Computed values

formula & symmetry & observed & theory & formation energy [eV atom⁻¹] \\
\hline
LaY4Cu & P4/mmm & - & SevenNet-0 (machine-learned potential) & -0.1 \\
CuInSe2 & P3m1 & CuInSe2 (I-42d): formation enthalpy = -200 kJ/mol & GGA-PBEsol & -0.4 \\